Calculated properties

L10 AuCu, -2% strain applied along the [100] axis by HSE06 -> lowest optical phonon at the zone centre (negative if imaginary) 124.9 cm⁻¹
tetradymite-type Bi2Se2Te, +0.75% equibiaxial strain in (0001) by HSE06+D3(BJ) -> lowest optical phonon at the zone centre (negative if imaginary) 46.11 cm⁻¹
Ag3In2Sr (space group P6/mmm) by PBEsol -> lowest optical phonon at the zone centre (negative if imaginary) 23.94 cm⁻¹, resistivity from phonons at 300 K (in the basal plane) 32.02 μΩ cm, resistivity from phonons at 300 K (along c) 17.23 μΩ cm, electron-phonon coupling constant λ 0.518, electrons' mean free path at 300 K 6.461 nm
Ge2La2ScZr (space group Immm) by r2SCAN -> lowest optical phonon at the zone centre (negative if imaginary) 72.00 cm⁻¹
D019 Co3W (space group P63/mmc) by PBEsol -> lowest optical phonon at the zone centre (negative if imaginary) 111.0 cm⁻¹
AgH2K (space group R3m) by r2SCAN+D4 -> lowest optical phonon at the zone centre (negative if imaginary) -497.5 cm⁻¹, mean electronic relative permittivity 5.234, long-wavelength refractive index (mean over directions) 2.288
CNNb2Ta2 (space group P3m1), -2% equibiaxial strain in (11-20) by PBEsol -> lowest optical phonon at the zone centre (negative if imaginary) 74.64 cm⁻¹
Ca2Cu3Y (space group P4/mmm) by PBEsol -> lowest optical phonon at the zone centre (negative if imaginary) 62.11 cm⁻¹, resistivity from phonons at 300 K (in the basal plane) 16.56 μΩ cm, resistivity from phonons at 300 K (along c) 35.74 μΩ cm, electron-phonon coupling constant λ 0.379, electrons' mean free path at 300 K 5.871 nm
AuCu3Mg2 (space group R-3m) by HSE06 -> lowest optical phonon at the zone centre (negative if imaginary) 66.94 cm⁻¹
Ge2MgS2Se (space group Immm) by SevenNet-l3i5 (machine-learned potential) -> lowest optical phonon at the zone centre (negative if imaginary) -155.7 cm⁻¹
Li2Se2SnSrTe2 (space group Fmm2) by PBEsol -> lowest optical phonon at the zone centre (negative if imaginary) 55.16 cm⁻¹
LiZn2InSe4 (space group I-42m) by HSE06 -> lowest optical phonon at the zone centre (negative if imaginary) 69.73 cm⁻¹
AgCl4Cu2 (space group I-4) by r2SCAN -> lowest optical phonon at the zone centre (negative if imaginary) 41.99 cm⁻¹
AlTiZn (space group P-6m2) by SevenNet-l3i5 (machine-learned potential) -> lowest optical phonon at the zone centre (negative if imaginary) 132.1 cm⁻¹
BaSnZnSb2 (space group Cmc21) by PBEsol -> lowest optical phonon at the zone centre (negative if imaginary) 38.97 cm⁻¹
C2N4Sn (space group Pn-3m) by PBEsol -> lowest optical phonon at the zone centre (negative if imaginary) -140.2 cm⁻¹, mean electronic relative permittivity 2.312, long-wavelength refractive index (mean over directions) 1.521, birefringence (extraordinary less ordinary index) 0.000
CaSSrTe (space group R3m) by PBEsol -> lowest optical phonon at the zone centre (negative if imaginary) 105.5 cm⁻¹, mean electronic relative permittivity 5.991, long-wavelength refractive index (mean over directions) 2.448, birefringence (extraordinary less ordinary index) -0.035
AgAuIn3Sn (space group Pmm2) by r2SCAN -> lowest optical phonon at the zone centre (negative if imaginary) 48.23 cm⁻¹
ScZr2N3 (space group P-3m1) by HSE06 -> lowest optical phonon at the zone centre (negative if imaginary) 150.4 cm⁻¹
rhombohedral GeTe, -0.5% strain applied along the [1-100] axis by LDA -> lowest optical phonon at the zone centre (negative if imaginary) 84.48 cm⁻¹
SbSCl (space group P3m1) by PET-MAD-S 1.6+D3(BJ) (machine-learned potential) -> lowest optical phonon at the zone centre (negative if imaginary) 90.61 cm⁻¹
L12 Pt3Ag (space group Pm-3m), +1.6% biaxial strain in the (001) plane by HSE06 -> lowest optical phonon at the zone centre (negative if imaginary) 113.0 cm⁻¹
CInLuTi2 (space group P4/mmm), in the unit cell of ScTi2InC by PBEsol -> lowest optical phonon at the zone centre (negative if imaginary) 118.4 cm⁻¹
Ga5Al2SbAs6 (space group R3m), +2% uniaxial strain along [11-20] by PBEsol -> lowest optical phonon at the zone centre (negative if imaginary) 30.94 cm⁻¹
CsNaO (space group P4/nmm) by LDA (remark: doubtful: it relaxed to a cell whose proportions differ from the given one's by over 8%) -> lowest optical phonon at the zone centre (negative if imaginary) 49.12 cm⁻¹
AgNb8 (space group I4/mmm) by GFN1-xTB (tight binding) -> lowest optical phonon at the zone centre (negative if imaginary) 58.14 cm⁻¹
AlCaIn5 (space group P4/mmm) by PBEsol -> lowest optical phonon at the zone centre (negative if imaginary) 48.84 cm⁻¹, resistivity from phonons at 300 K (in the basal plane) 15.14 μΩ cm, resistivity from phonons at 300 K (along c) 14.94 μΩ cm, electron-phonon coupling constant λ 0.592, electrons' mean free path at 300 K 8.589 nm
BiIn2N6Sc3 (space group P3m1) by PET-OMat-S (machine-learned potential) -> lowest optical phonon at the zone centre (negative if imaginary) 41.92 cm⁻¹
B2BaMgS6Sr (space group Cm), -2% equibiaxial strain in (100) by PBEsol -> lowest optical phonon at the zone centre (negative if imaginary) -56.24 cm⁻¹, mean electronic relative permittivity 5.460, long-wavelength refractive index (mean over directions) 2.337
SrMnGe (space group P4/nmm), +2% uniaxial strain along [001] by PBEsol -> lowest optical phonon at the zone centre (negative if imaginary) 81.04 cm⁻¹
CSe2TaV (space group P3m1) by r2SCAN+D3(BJ) -> lowest optical phonon at the zone centre (negative if imaginary) 107.7 cm⁻¹
CdMg4Se6Zn (space group P2/m) by PBEsol -> lowest optical phonon at the zone centre (negative if imaginary) 46.21 cm⁻¹